First-principles data

BaSiF6 (R-3m) / DFT-r2SCAN / density 4.44 g/cm³ / energy above competing phases -159 meV/atom / cohesive energy 5.34 eV/atom; vs experiment: density = 4.29 g/cm³ (294 K)
BaNiBN (P4/nmm) / DFT-PBE / density 6.04 g/cm³ / energy above competing phases 127 meV/atom / cohesive energy 5.12 eV/atom / states at Fermi level 0.20 per eV per atom
Cu3Au-type ZrIr3 / DFT-r2SCAN / density 17.92 g/cm³ / energy above competing phases -129 meV/atom / cohesive energy 7.57 eV/atom / states at Fermi level 0.63 per eV per atom
CaO2H2 (Pmmn) / DFT-PBE / density 2.18 g/cm³ / cohesive energy 4.31 eV/atom; vs experiment: CaO2H2 (P-3m1): cohesive energy = 2097.9 kJ/mol (298 K, standard enthalpy of atomisation); CaO2H2 (phase not stated): density = 2.24 g/cm³ (hexagonal)
Li5Fe2Si2O9 (C2/m) / r²SCAN+U / density 4.05 g/cm³
FeO2 (Pca21) / r²SCAN+U / density 5.28 g/cm³ / energy above competing phases 336 meV/atom / states at Fermi level 0.18 per eV per atom
KPdO(PO4) (C2/m) / r²SCAN+rVV10 / density 3.67 g/cm³ / cohesive energy 4.55 eV/atom
PbTaO4 (I-42d) / r²SCAN+rVV10 / density 8.93 g/cm³ / energy above competing phases 338 meV/atom / cohesive energy 5.83 eV/atom
CsSnBr3 (C2/m) / r²SCAN+rVV10 / density 4.38 g/cm³ / energy above competing phases 12 meV/atom / cohesive energy 3.08 eV/atom
Ba5Zn2Th2O11 (I4/mmm) / DFT-r2SCAN / density 7.18 g/cm³ / energy above competing phases 36 meV/atom / cohesive energy 5.79 eV/atom
BaRu2O6 (Fm-3m) / DFT-r2SCAN / density 6.20 g/cm³ / cohesive energy 5.00 eV/atom
Cs2CuO3 (Cmcm) / r²SCAN+rVV10 / density 4.85 g/cm³ / energy above competing phases 204 meV/atom / cohesive energy 3.36 eV/atom
Tl4(CO3)Cl2 (Amm2) / DFT-PBEsol / density 7.08 g/cm³
LiMg2MnO4 (C2/c) / r²SCAN+U / density 4.00 g/cm³ / states at Fermi level 0.033 per eV per atom
Be3As2 (P42/nmc) / r²SCAN+rVV10 / density 3.99 g/cm³ / energy above competing phases -28 meV/atom / cohesive energy 3.73 eV/atom
Tl2PbOF2 (P4/nmm) / r²SCAN+rVV10 / density 8.83 g/cm³ / energy above competing phases 16 meV/atom / cohesive energy 3.74 eV/atom